We ran r2SCAN+rVV10 on the reaction Hf(NMe2)4 → C8H23HfN4* + H* (by C-H scission; Hf(NMe2)4 = tetrakis(dimethylamido)hafnium) at a full inhibitor layer of isopropanol (bound by iPrOH → C3H7O* + ½ H2; 3.8 per nm²), less one molecule per cell, on bare Ru(0001) surface (surface cell area 1.57 nm²) (remark: the inhibitors move aside, over an unknown barrier) and found that its Bader charge of the reacting Ru atom at the transition state is 0.05 e, its Bader charge of the reacting C atom at the transition state is 0.26 e and its Bader charge of the reacting H atom at the transition state is -0.07 e.